Formula, Case, Theory, Remark, Result
amorphous In-Ga-Zn oxide (In:Ga:Zn = 3:1:2), "O atom (bonded to 2 In and 2 Zn; to 2 In and 1 Zn without the defect; 3.66 Å from the defect) at an O vacancy holding one H (charge +1; as H on metal; the missing O was bonded to 2 In and 2 Zn; nearest metals Zn at 1.8 Å, In at 2.1 Å, In at 2.5 Å, Zn at 2.6 Å and In at 3.1 Å)", r2SCAN, such values missed their lab check; a learned potential made the glass, C_Q(¹⁷O) -3.12 MHz; asymmetry parameter of the nuclear quadrupole interaction 0.74
InGaZnO4 in a low-density amorphous state at 5.24 g/cm³, "O atom (bonded to 1 In, 1 Ga and 1 Zn; 2.82 Å from the defect) at an O vacancy holding one H (charge -1; as H on metal; the missing O was bonded to 2 Ga and 1 Zn; nearest metals Ga at 1.8 Å, Ga at 1.9 Å, Zn at 2.4 Å, Zn at 3.1 Å and Zn at 3.3 Å)", r2SCAN, "such values missed their lab check; a learned potential made the glass; metals trap two of the electrons, and in HSE06 such forms are almost never as stable as charge +1; the sign means little, as η is near 1", C_Q(¹⁷O) 5.27 MHz; asymmetry parameter of the nuclear quadrupole interaction 0.94
amorphous Ga-Zn-O with Ga:Zn = 1:5, "O atom (bonded to 4 Zn; 3.30 Å from the defect) at an O vacancy (charge 0; the missing O was bonded to 4 Zn; nearest metals Zn at 1.5 Å, Zn at 1.6 Å, Zn at 2.3 Å, Zn at 2.4 Å and Zn at 3.6 Å)", r2SCAN, such values missed their lab check; a learned potential made the glass, C_Q(¹⁷O) -2.40 MHz; asymmetry parameter of the nuclear quadrupole interaction 0.28
amorphous indium gallium zinc oxide with an atomic ratio of In:Ga:Zn = 1:3:6, "O atom (bonded to 2 Ga and 1 Zn; 2.77 Å from the defect) at an O vacancy (charge +2; the missing O was bonded to 2 Ga and 1 Zn; nearest metals Ga at 1.8 Å, Zn at 2.0 Å, Ga at 2.7 Å, Zn at 3.0 Å and Zn at 3.5 Å)", r2SCAN, such values missed their lab check; a learned potential made the glass; includes a lasting rearrangement of the glass, C_Q(¹⁷O) 5.92 MHz; asymmetry parameter of the nuclear quadrupole interaction 0.05
amorphous Ga-Zn-O with Ga:Zn = 2:1, "O atom (bonded to 2 Ga and 2 Zn at 1.86 to 2.13 Å), non-defective cell, melt-quench realization 1", r2SCAN, such values missed their lab check; a learned potential made the glass, C_Q(¹⁷O) -1.81 MHz; asymmetry parameter of the nuclear quadrupole interaction 0.49
amorphous indium gallium zinc oxide with an atomic ratio of In:Ga:Zn = 2:2:1, "O atom (bonded to 2 In and 1 Ga; 3.72 Å from the defect) at interstitial H (charge -1; as a hydroxyl; nearest metals In at 2.6 Å, In at 2.6 Å, In at 2.7 Å, Ga at 2.8 Å and In at 2.8 Å)", r2SCAN, "such values missed their lab check; a learned potential made the glass; it may ionize in a larger cell; metals trap two of the electrons, and in HSE06 such forms are almost never as stable as charge +1", C_Q(¹⁷O) 4.24 MHz; asymmetry parameter of the nuclear quadrupole interaction 0.20
Ga2O3 in the amorphous state, "O atom (bonded to 3 Ga; 1.69 Å from the defect) at interstitial H (charge +1; as a hydroxyl; nearest metals Ga at 2.4 Å, Ga at 2.5 Å, Ga at 2.6 Å, Ga at 2.7 Å and Ga at 3.2 Å)", r2SCAN, such values missed their lab check; a learned potential made the glass, C_Q(¹⁷O) 4.73 MHz; asymmetry parameter of the nuclear quadrupole interaction 0.61
amorphous indium gallium zinc oxide with an atomic ratio of In:Ga:Zn = 1:2:1, "O atom (bonded to 1 In, 1 Ga and 1 Zn; 2.65 Å from the defect) at interstitial H (charge -1; as H on metal; nearest metals Ga at 1.7 Å, In at 2.1 Å, In at 2.4 Å, Zn at 2.8 Å and In at 3.0 Å)", r2SCAN, such values missed their lab check; a learned potential made the glass; usually not the lowest form at this charge; includes a lasting rearrangement of the glass, C_Q(¹⁷O) 4.58 MHz; asymmetry parameter of the nuclear quadrupole interaction 0.47
amorphous In-Ga-O with In:Ga = 1:1, "O atom (bonded to 1 In and 2 Ga; 3.51 Å from the defect) at an O vacancy (charge 0; the missing O was bonded to 2 In and 1 Ga; nearest metals Ga at 1.7 Å, In at 1.9 Å, In at 2.0 Å, Ga at 3.7 Å and In at 3.7 Å)", LAK on r2SCAN geometries, such values missed their lab check; a learned potential made the glass; the structure isn't a minimum in HSE06, C_Q(¹⁷O) 4.90 MHz
amorphous In-Ga-Zn oxide (In:Ga:Zn = 1:1:2), "O atom (bonded to 2 In and 2 Zn; 2.79 Å from the defect) at interstitial H (charge -1; as a hydroxyl; nearest metals Zn at 2.4 Å, Zn at 2.5 Å, In at 2.7 Å, Zn at 2.8 Å and Zn at 3.3 Å)", LAK on r2SCAN geometries, "such values missed their lab check; a learned potential made the glass; metals trap two of the electrons, and in HSE06 such forms are almost never as stable as charge +1; includes a lasting rearrangement of the glass", C_Q(¹⁷O) 1.55 MHz
amorphous indium gallium zinc oxide with an atomic ratio of In:Ga:Zn = 2:1:1, "O atom (bonded to 3 In and 1 Ga; 3.65 Å from the defect) at an O vacancy holding two H (charge +2; as one H on metal and a hydroxyl; the missing O was bonded to 3 In and 1 Zn; nearest metals Zn at 1.8 Å, In at 2.1 Å, In at 2.4 Å, In at 2.4 Å and Ga at 3.8 Å)", HSE06 on r2SCAN geometries, such values missed their lab check; a learned potential made the glass, C_Q(¹⁷O) -1.75 MHz
amorphous indium gallium zinc oxide with an atomic ratio of In:Ga:Zn = 10:1:1, "O atom (bonded to 4 In at 2.15 to 2.24 Å), non-defective cell, melt-quench realization 3", r2SCAN with semicore states, such values missed their lab check; a learned potential made the glass, C_Q(¹⁷O) 2.47 MHz
amorphous In-Zn-O with In:Zn = 2:1, "O atom (bonded to 2 In and 2 Zn at 1.91 to 2.17 Å), non-defective cell, melt-quench realization 1", LAK on r2SCAN geometries, such values missed their lab check; a learned potential made the glass, C_Q(¹⁷O) -1.39 MHz
amorphous indium gallium zinc oxide with an atomic ratio of In:Ga:Zn = 1:3:2, "O atom (neighbours Ga at 1.83 Å (which has 4 O), Ga at 1.87 Å (4 O), Zn at 1.97 Å (4 O); 2.55 Å from the defect) at an O vacancy holding one H (charge +1; as H on metal; the missing O was bonded to 3 Ga and 1 Zn; nearest metals Ga at 1.8 Å, Ga at 2.2 Å, Ga at 2.3 Å, Zn at 2.3 Å and Ga at 2.9 Å)", r2SCAN, such values missed their lab check; a learned potential made the glass, C_Q(¹⁷O) 5.18 MHz; asymmetry parameter of the nuclear quadrupole interaction 0.27
amorphous indium gallium zinc oxide with an atomic ratio of In:Ga:Zn = 4:2:3, "O atom (bonded to 2 In, 1 Ga and 1 Zn at 1.87 to 2.19 Å), non-defective cell, melt-quench realization 5", r2SCAN with semicore states, such values missed their lab check; a learned potential made the glass, C_Q(¹⁷O) -3.09 MHz
amorphous Ga-Zn oxide (Ga:Zn = 1:2), "O atom (bonded to 2 Ga and 1 Zn; 3.84 Å from the defect) at an O vacancy (charge +2; the missing O was bonded to 4 Zn; nearest metals Zn at 2.2 Å, Zn at 2.6 Å, Zn at 3.0 Å, Ga at 3.1 Å and Zn at 3.2 Å)", HSE06 on r2SCAN geometries, such values missed their lab check; a learned potential made the glass, C_Q(¹⁷O) 5.40 MHz